{"compound": "CdSe", "system": "2D sheet", "method": "r2SCAN", "remark": "doubtful", "CBM depth below vacuum [eV]": 4.5}
{"compound": "Hf3Zr3Ti2O16", "space_group": "C2", "method": "LAK", "remark": "doubtful: it includes the strain energy of another functional's geometry", "E_form [eV per atom]": -3.7}
{"compound": "L10 NiFe", "system": "biaxial ε_∥ = -4.5%, (001) plane", "method": "EAM (force field)", "total energy per atom referenced to zero strain [meV per atom]": 32.51, "direction-averaged in-plane stress σ_ip (positive for tension) [GPa]": -12.83}
{"compound": "YScAlN3", "space_group": "I4mm", "system": "at 12 GPa", "method": "PBE", "lattice parameter along the a axis [angstrom]": 3.200, "c [angstrom]": 13.22, "crystal density [g/cm3]": 4.978, "nearest-neighbor distance averaged over all atoms [angstrom]": 2.051, "d_min(Y–first shell) [angstrom]": 2.250, "longest center-to-vertex distance in the Y coordination polyhedron [angstrom]": 2.373}
{"compound": "Bi2RuAlO6", "space_group": "P4/mmm", "system": "using the Bi2RuTiO6 cell parameters", "method": "PBEsol", "nearest-neighbor distance averaged over all atoms [angstrom]": 2.095, "mean distance d_avg of the 6 nearest atoms from the Al site [angstrom]": 1.926}
{"compound": "HfZrCN", "space_group": "Pm", "system": "+2% uniaxial strain parallel to [010]", "method": "PET-OMat-S (machine-learned potential)", "mean atomic volume [Å^3/atom]": 12}
{"compound": "HfZrO4", "space_group": "P-4m2", "system": "biaxial ε_∥ = -0.8%, (001) plane", "method": "LDA", "harmonic average of the effective mass of holes over crystal directions [m_0]": 1.217, "total energy per atom referenced to zero strain [meV per atom]": 2.676, "direction-averaged in-plane stress σ_ip (positive for tension) [GPa]": -5.096}
{"compound": "Li2CaV2O7", "space_group": "Cmcm", "method": "PBE+U", "largest on-site spin moment [μB]": 0.000}